Calculated properties

- Zr4AgAl3 (space group I4/mmm): PBEsol (remark: without LO-TO splitting) top zone-centre optical mode 318 cm^-1
- cubic LaPtSb (space group F-43m): r2SCAN (remark: without LO-TO splitting) top zone-centre optical mode 152 cm^-1